Computed values

compound; system; theory; remark; result
GaAs (space group F-43m) doped with Cd to 1.4×10²¹ cm⁻³ (6.25% substitution of Ga); periodic neutral impurities, r2SCAN lattice of the undoped host, spin-orbit coupling neglected; LAK on r²SCAN geometries; not checked against measurements; "energy difference between the valence band edge and the Fermi level (Ev − EF) 0.298 eV; EC − EF 1.633 eV"
Ge:In (Fd-3m, [In] = 8.1×10²⁰ cm⁻³, 1.85% of Ge sites); neutral dopants in a periodic supercell, undoped r2SCAN lattice parameters, without SOC, CBM taken at L; HSE06 on r²SCAN geometries; not checked against measurements; "energy difference between the valence band edge and the Fermi level (Ev − EF) 0.363 eV; EC − EF 0.978 eV"
F-43m SiGe host with indium incorporated at 1.56% of the silicon lattice positions (3.7×10²⁰ cm⁻³); ordered alloy, periodically repeated neutral dopants, lattice constants fixed at the undoped r2SCAN values, no SOC; r2SCAN meta-GGA; not checked against measurements; "energy difference between the valence band edge and the Fermi level (Ev − EF) 0.181 eV; EC − EF 0.869 eV"
Si:Al (Fd-3m, [Al] = 3.9×10²⁰ cm⁻³, 0.781% of Si sites); periodic neutral impurities, r2SCAN lattice of the undoped host, spin-orbit coupling neglected; r2SCAN meta-GGA; not checked against measurements; "energy difference between the valence band edge and the Fermi level (Ev − EF) 0.158 eV; EC − EF 0.883 eV"
GaN in the P63mc structure containing 9.2×10²⁰ magnesium impurities per cubic centimeter on 2.08% of the gallium lattice positions; periodic neutral impurities, r2SCAN lattice of the undoped host, spin-orbit coupling neglected; r2SCAN meta-GGA; not checked against measurements; Fermi energy measured down from the top of the valence band in the dopant-free host with as many holes and a uniform neutralizing background 0.133 eV
SiGe (space group F-43m) doped with In to 1.5×10²¹ cm⁻³ (6.25% substitution of Ge); ordered alloy, periodically repeated neutral dopants, lattice constants fixed at the undoped r2SCAN values, no SOC; TASK on r²SCAN geometries; not checked against measurements; "energy difference between the valence band edge and the Fermi level (Ev − EF) 0.447 eV; EC − EF 1.380 eV"
GaN in the P63mc structure containing 6.1×10²⁰ magnesium impurities per cubic centimeter on 1.39% of the gallium lattice positions; periodic neutral impurities, r2SCAN lattice of the undoped host, spin-orbit coupling neglected; r2SCAN meta-GGA; not checked against measurements; "energy difference between the valence band edge and the Fermi level (Ev − EF) 0.088 eV; EC − EF 2.421 eV"
diamond (Fd-3m) with B on 1.56% of the C sites (2.8×10²¹ cm⁻³); periodic array of neutral dopants, at the undoped r2SCAN lattice, no spin-orbit coupling; LAK on r²SCAN geometries; not checked against measurements; "Fermi level position below the VBM in a rigid-band model of the undoped host with the same number of holes 0.540 eV; DOS at the Fermi level in the rigid-band approximation (undoped host, same hole density) 8.1e+21 per eV per cm³"